1. amorphous Ga₂O₃, Ga atom (bonded to 5 O; 3.75 Å from the defect) at interstitial H (charge +1; as a hydroxyl; nearest metals Ga at 2.4 Å, Ga at 2.5 Å, Ga at 2.7 Å, Ga at 3.1 Å and Ga at 3.3 Å): HSE06 on r2SCAN geometries (remark: such values missed their lab check; a learned potential made the glass; includes a lasting rearrangement of the glass; the sign means little, as η is near 1) ⁷¹Ga NMR quadrupolar coupling parameter C_Q -17.8 MHz
2. formation of C₂H₆* and Al* from Al(C₂H₅)* and H* on the Al-terminated Al₃Ta (110) facet: r2SCAN+rVV10//rev-vdW-DF2 (remark: the same calculation in rev-vdW-DF2 missed its lab check; a lower minimum lies just before the saddle) E_act vs. separately adsorbed reactants 1.35 eV
3. [Sn(NH₃)(OH)(H₂O)₂]+ in water, seesaw, singlet: ωB97M-V/SMD//B3LYP-D4 with 12 explicit outer waters net IAO charge on the outer-sphere waters 0.16 e
4. amorphous InGaZnO_x (In/Ga/Zn molar ratio 1/3/6), O atom (bonded to 2 Ga and 1 Zn; 3.46 Å from the defect) at an O vacancy holding two H (charge +2; as one H on metal and a hydroxyl; the missing O was bonded to 1 Ga and 3 Zn; nearest metals Ga at 1.8 Å, Zn at 2.1 Å, Zn at 2.3 Å, Zn at 2.8 Å and Zn at 3.3 Å): r2SCAN meta-GGA (remark: not checked against measurements; a learned potential made the glass; the structure isn't a minimum in HSE06; without the cell's charged background, about 0.2 eV higher per unit of positive charge; with the core hole its sign may differ) initial-state O 1s core-level binding energy shift relative to the O average in the defect-free film -0.01 eV, initial-state ΔBE(O 1s) vs. the same atom without the defect 0.06 eV
5. gaseous Mo(SiH2Cl)Cl(CO)5: ωB97X-D3(BJ) magnitude of the dipole moment 1.91 D
6. W (tungsten) (Im3̄m), F–vacancy complex, F next to 5 W, including the vacancy's formation, F taken from F2 gas: r2SCAN+rVV10 on rescaled r2SCAN geometries (remark: not checked against measurements) solution energy without ZPE correction 2.25 eV, energy of dissolution (r2SCAN ZPVE included) 2.25 eV
7. gaseous AlH2Et, name: ethyldihydridoaluminium: binary-encounter-Bethe (BEB) theory on Hartree-Fock orbitals with an ωB97M-V threshold (remark: not checked against measurements) total electron ionization (EI) cross-section maximum 9.69 Å², electron energy at the ionization cross section maximum 66 eV
8. YAuIn (P-62m), r2SCAN structure: PBEsol + Boltzmann transport with a constant mean free path (remark: the same calculation in r2SCAN missed its lab check; so anisotropic that a polycrystal's value can lie far from the mean) ordinary low-field Hall coefficient RH for B ∥ a at 295 K (negative for electrons) 2.98 ×10⁻¹⁰ m³/C, ordinary Hall coefficient R0 in the low-field limit (T = 295 K, H ∥ c, negative for electrons) 43.1 ×10⁻¹⁰ m³/C, directionally averaged low-field Hall coefficient R0 at T = 295 K 16.4 ×10⁻¹⁰ m³/C
9. amorphous InGaZnO_x (In/Ga/Zn molar ratio 3/1/2), O atom (bonded to 3 In and 1 Zn; 2.70 Å from the defect) at interstitial H (charge -1; as H on metal; nearest metals Zn at 1.8 Å, In at 1.8 Å, Ga at 2.3 Å, Zn at 2.6 Å and In at 3.5 Å): r2SCAN meta-GGA (remark: not checked against measurements; a learned potential made the glass; usually not the lowest form at this charge; without the cell's charged background, about 0.2 eV higher per unit of positive charge; with the core hole its sign may differ) initial-state O 1s core-level binding energy shift relative to the O average in the defect-free film 0.37 eV, initial-state ΔBE(O 1s) vs. the same atom without the defect -0.27 eV
10. O/TiN(111) (1 ML in bulk-continuation N sites, 1/3 of the O present as OH), S atom (in F4S, which has no bond to the surface; bonded to 4 F) of reacted SF6 (split into F4S (with no bond to the surface) and 2 × F (on Ti)), coverage 1.08 per nm²: r2SCAN on r2SCAN+rVV10 geometries (remark: an idealized termination; other products may be lower; a charge-transfer final state, so the main line may lie higher) Q_Bader of S (final state, incl. core-hole charge) 1.86 e, screening electrons gained by the adsorbate with the core hole (Bader count, which overstates charge transfer) 1.01
11. α-quartz SiO2(0001) with 9.7 geminal silanols per nm², etch step (*O)2SiF2 + COF2(g) → (*O)SiF3 + *OCOF (COF2 breaking the Si-O back bond), 1.44 nm² cell: r2SCAN+rVV10 (remark: not checked against measurements) reactant adsorption energy (negative if bound) -0.45 eV, E(product) − E(separated reactants) 0.52 eV
12. zinc-blende SiC (3C, F-43m) containing 7.6×10²⁰ Sb atoms/cm³ in place of 1.56% of the Si atoms, periodic array of neutral dopants, at the undoped r2SCAN lattice, no spin-orbit coupling: HSE06 on r2SCAN geometries (remark: this method missed its lab check) calculated doping-induced band gap change between the host-like band edges -0.042 eV
13. gas-phase reaction Al(dmap)(CH3)2 → Al(CH3N(CH3)CHCH(CH3)O)(CH3) + CH4, dmap: 1-dimethylamino-2-propoxide: RPBE//PBE0-D3(BJ) (remark: not checked against measurements) reaction enthalpy at 298 K 117.8 kJ/mol
14. amorphous GaZnO_x (Ga/Zn = 2/1), Zn atom (bonded to 4 O; 2.45 Å from the defect) at interstitial H (charge +1; as a hydroxyl; nearest metals Ga at 2.4 Å, Zn at 2.5 Å, Ga at 2.7 Å, Ga at 2.8 Å and Zn at 2.8 Å): r2SCAN meta-GGA (remark: not checked against measurements; a learned potential made the glass; without the cell's charged background, about 0.2 eV higher per unit of positive charge; with the core hole its sign may differ) initial-state Zn 1s core-level binding energy shift relative to the Zn average in the defect-free film 0.24 eV, initial-state ΔBE(Zn 1s) vs. the same atom without the defect 0.53 eV
15. a free-standing (-101) film of 8 cation layers cut from monoclinic (P21/c) Hf0.5Zr0.5O2, Hf and Zr in alternate planes, with 4 H2O taken up on each face per 35 Å² cell: r2SCAN+rVV10 (remark: not checked against measurements) deviation of the cation interplanar spacing d_1,2 from its bulk value (planes indexed from the surface, averaged over the two film surfaces) 2.4 %, deviation of the cation interplanar spacing d_2,3 from its bulk value (planes indexed from the surface, averaged over the two film surfaces) 1.1 %, deviation of the cation interplanar spacing d_3,4 from its bulk value (planes indexed from the surface, averaged over the two film surfaces) 0.2 %, deviation of the cation interplanar spacing d_4,5 from its bulk value (planes indexed from the surface, averaged over the two film surfaces) 0.7 %
16. HfO2/SiO2 on Si(001) (model 2), O atom (bonded to 1 Si at 1.63 Å and 2 Hf at 2.19 to 2.21 Å; 0.1 Å into the amorphous HfO2 from the SiO2/HfO2 interface nearest the channel's upper face) in a stack: PBEsol ΔSCF on HSE06 geometries (remark: atoms' shifts narrowly missed their lab check; one small model of the interface; a final state kept from drawing electrons into an empty level; includes this model's interface dipole) O 1s BE shift (vs. mean line inside the a-SiO₂ on top of the channel) -0.48 eV, ΔE_init(O 1s) relative to the mean binding energy inside the a-SiO₂ on the channel's upper face 0.13 eV, final-state (FS) part of the oxygen 1s photoemission shift, measured from the average line inside the amorphous SiO₂ atop the channel -0.61 eV